First-principles data

According to transition-state theory on RPBE with r²SCAN+rVV10's prefactor, an isolated S adatom on the clean (010) surface of NiSi (space group Pnma, shortest axis b) (remark: the same calculation in r2SCAN+rVV10 missed its lab check on barriers; probably depends on the cell's size; the thin slab distorts; the surface is metastable, as it has a lower form) has a surface-diffusion hop rate per path, second-lowest-barrier direction, 25 °C of 8e-07 s⁻¹, a surface-diffusion hop rate per path, second-lowest-barrier direction, 100 °C of 0.0049 s⁻¹, a surface-diffusion hop rate per path, second-lowest-barrier direction, 250 °C of 100 s⁻¹ and a surface-diffusion hop rate per path, second-lowest-barrier direction, 400 °C of 25000 s⁻¹. According to transition-state theory on r²SCAN+rVV10, a lone Mg ad-atom on Mo(211) (remark: this method missed its lab check on barriers; the slab's magnetism may be an artefact) has a surface-diffusion hop rate per path, second-lowest-barrier direction, 25 °C of 5.7e-08 s⁻¹, a surface-diffusion hop rate per path, second-lowest-barrier direction, 100 °C of 0.00064 s⁻¹, a surface-diffusion hop rate per path, second-lowest-barrier direction, 250 °C of 27 s⁻¹ and a surface-diffusion hop rate per path, second-lowest-barrier direction, 400 °C of 9800 s⁻¹.